Calculated properties

Formula  Symmetry  Case  Functional  Remark  Result
gas-phase reaction Mo(OtBu)4 → Mo(OH)(OtBu)3 + Me2C=CH2  -  -  ωB97M(2)//PBE0-D3(BJ)  not checked against measurements; a ground state's spin is unsure  reaction enthalpy change, ΔH_rxn (298 K) 85.1 kJ/mol
ZnInGaO4 (indium gallium zinc oxide)  R3m  Ti atom occupying a Zn lattice site, orientationally averaged, ordered configuration, 1×10²⁰ cm⁻³ defects in the +2 charge state, without scattering by free carriers  HSE06 (partly with r²SCAN force constants) + T-matrix and Boltzmann transport  the same calculation in r2SCAN missed its lab check on dopants that give free carriers; the defect's scattering is probably a little low; the real, disordered material conducts heat much less well; probably a little high, from the phonon mesh  lattice thermal conductivity suppression (1 − κL/κL,0) at 300 K 15 %; increase in thermal resistivity at 300 K 6.9 m K/kW
near-interfacial V_O defect containing 2 added H atoms, a-Al2O3 on a-InGaZnO4  -  z = 0.7 Å into amorphous InGaZnO4, with z = 0 at interface 2  HSE06  one site in one model  net spin moment of the cell at charge 0 0.00 μB
CoF2(NH2)⁻(g) → CoF2⁻(g) + NH2(g)  -  -  ωB97M-V//ωB97X-D3(BJ)  not checked against measurements; a structure keeps a stray imaginary mode  E_diss at 0 K 2.51 eV
amorphous SiO2 with a surface Si-CH3 density of 4.1 nm⁻²  -  etch step (*O)2Si(CH3)2 + HF(g) + HF(g) → (*O)SiF(CH3)2 + *OH + HF(g) (HF breaking the Si-O back bond, with a second HF as the proton's relay), Si site with initial bond lengths Si-O 1.64, 1.65 Å and Si-C 1.84, 1.85 Å, breaking the 1.65 Å bond, 1.45 nm² cell  r²SCAN+rVV10  may include the release of crowding strain; one patch of a glass that a learned potential made; one site of one small amorphous model  theoretical E_LUMO − E_HOMO of the reacted thin slab (surface states counted, any gas product removed) 6.05 eV
gas-phase reaction Si(NMe2)3(OEt) → Si(NMe2)3(OH) + C2H4  -  -  ωB97M(2)//PBE0-D3(BJ)  not checked against measurements  reaction enthalpy change, ΔH_rxn (298 K) 60.9 kJ/mol
Al adatom on Al-terminated D513 Cu2Al3(0001)  -  most stable of the surface-atom displacements tried in the original surface cell  r²SCAN  this method missed its lab check on pure metals' adatoms; this form of the face wouldn't be stable in equilibrium  migration barrier 0.87 eV
clean Ru(0001) surface  -  methoxo(methyl)bis(methylcyclopentadienyl)hafnium adsorbed on a full inhibitor layer of trimethoxy(propyl)silane (bound by Si(nPr)(OMe)3 → SiC6H15O3* + ½ H2; 1.9 per nm²), less one molecule per cell,, surface cell area 1.57 nm², p = 10 Pa  transition-state theory on rev-vdW-DF2//r²SCAN+rVV10  not checked against measurements; with estimated vibrations  log₁₀ of the equilibrium fractional surface coverage of the undissociated molecule at 250 °C, reactions excluded -2.4
a free-standing (100) film of 8 cation layers cut from polar orthorhombic (Pca21) HfO2  -  polar axis c, with 2 H2O taken up on each face per 25 Å² cell  r²SCAN on r²SCAN+rVV10 geometries  the same calculation in r2SCAN+rVV10 missed its lab check  surface energy γ (mean of both faces, relative to the crystal and free H2O at 0 K) -0.10 J m⁻²; [E(slab + n H2O) − E(bare slab) − n E(H2O)]/n -1.427 eV
gas-phase bond fission of GeI3 yielding GeI2 + I  -  -  r²SCAN-D4//ωB97X-D3(BJ)  not checked against measurements  ΔE_diss(0 K) 1.23 eV
intermediate 2 of the GeF3-SnH3 + HF2⁻ reaction in water (Ge–Sn scission, cluster model of GeSn)  -  3 further explicit waters, etchant at 1 mol/L, associative path; at this point: adduct  B3LYP-D4/C-PCM  -  distance between the central Ge and the leaving Sn 2.631 Å
pair of neutral Lu and Tl atoms in vacuum  -  unrestricted formalism, lowest electronic state obtained  scalar-relativistic r²SCAN  -  total spin squared ⟨S²⟩ at an interatomic distance of 1 Å 2.01; total spin squared ⟨S²⟩ at an interatomic distance of 1.1 Å 2.01; total spin squared ⟨S²⟩ at an interatomic distance of 1.2 Å 6.01; total spin squared ⟨S²⟩ at an interatomic distance of 1.3 Å 6.01; total spin squared ⟨S²⟩ at an interatomic distance of 1.4 Å 6.01; total spin squared ⟨S²⟩ at an interatomic distance of 1.5 Å 6.01